First-principles data

Q: What does r2SCAN give for H interstitial in amorphous In-Ge-O (In:Ge = 5:1) (charge -1, as a hydroxyl whose O is bonded to In at 2.13 Å, In at 2.22 Å, with the next O 1.59 Å from H) (remark: a learned potential made the glass; this method's wavenumbers just missed their lab check)?
A: The harmonic O-H stretch wavenumber is 3109 cm-1, the O-H bond length is 0.994 Å and the Bader charge of H is 0.60 e.

Q: What does r2SCAN give for a-In-Ga-Zn-O (In:Ga:Zn = 5:1:3) containing an H_i defect (charge +1, as a hydroxyl whose O is bonded to Ga at 1.97 Å, In at 2.16 Å, Zn at 2.35 Å, with the next O 1.68 Å from H) (remark: a learned potential made the glass; this method's wavenumbers just missed their lab check)?
A: The harmonic O-H stretch wavenumber is 3181 cm-1, the O-H bond length is 0.994 Å and the Bader charge of H is 0.62 e.

Q: What does r2SCAN give for amorphous SnO2 containing an H_i defect (charge +1, as a hydroxyl whose O is bonded to Sn at 2.07 Å, Sn at 2.07 Å, with the next O 1.37 Å from H) (remark: a learned potential made the glass; this method's wavenumbers just missed their lab check)?
A: The harmonic O-H stretch wavenumber is 1907 cm-1, the O-H bond length is 1.068 Å and the Bader charge of H is 0.64 e.

Task: estimate the r2SCAN result for a-Al-Sn-Zn-O (Al:Sn:Zn = 1:2:4) containing an H_i defect (charge +1, as a hydroxyl whose O is bonded to Zn at 2.02 Å, Sn at 2.17 Å, Sn at 2.28 Å, with the next O 1.61 Å from H) (remark: a learned potential made the glass; this method's wavenumbers just missed their lab check).
Answer: harmonic O-H stretch wavenumber 2832 cm-1, O-H bond length 1.012 Å and Bader charge of H 0.63 e

Task: estimate the r2SCAN result for a-Ga-Sn-Zn-O (Ga:Sn:Zn = 1:2:4) containing an H_i defect (charge +1, as a hydroxyl whose O is bonded to Zn at 2.02 Å, Sn at 2.07 Å, with the next O 1.71 Å from H) (remark: a learned potential made the glass; this method's wavenumbers just missed their lab check).
Answer: harmonic O-H stretch wavenumber 3394 cm-1, O-H bond length 0.979 Å and Bader charge of H 0.60 e

Q: What does r2SCAN give for interstitial H in amorphous In-Al oxide (In:Al = 2:1) (charge -1, as a hydroxyl whose O is bonded to In at 2.18 Å, In at 2.19 Å, In at 2.59 Å, with the next O 2.09 Å from H) (remark: a learned potential made the glass; this method's wavenumbers just missed their lab check)?
A: The harmonic O-H stretch wavenumber is 3642 cm-1, the O-H bond length is 0.970 Å and the Bader charge of H is 0.60 e.

Task: estimate the r2SCAN result for a-In-Al-Zn-O (In:Al:Zn = 3:1:2) containing an H_i defect (charge +1, as a hydroxyl whose O is bonded to Zn at 1.99 Å, In at 2.23 Å, In at 2.50 Å, with the next O 2.63 Å from H) (remark: a learned potential made the glass; this method's wavenumbers just missed their lab check).
Answer: harmonic O-H stretch wavenumber 3658 cm-1, O-H bond length 0.971 Å and Bader charge of H 0.59 e

Q: What does r2SCAN give for a-In-Sn-Zn-O (In:Sn:Zn = 4:1:1) containing an H_i defect (charge +1, as a hydroxyl whose O is bonded to In at 2.19 Å, In at 2.22 Å, In at 2.57 Å, with the next O 2.31 Å from H) (remark: a learned potential made the glass; this method's wavenumbers just missed their lab check)?
A: The harmonic O-H stretch wavenumber is 3695 cm-1, the O-H bond length is 0.969 Å and the Bader charge of H is 0.58 e.